crystal & space group & functional & remark & energy of mixing from NpOI and NpOBr in the P4/nmm structure [meV/atom] \\
\hline
ordered NpOI₀.₂₅Br₀.₇₅ & #107 & rev-vdW-DF2 & doubtful: the cell and its end members may not have kept one structure & 7.116 \\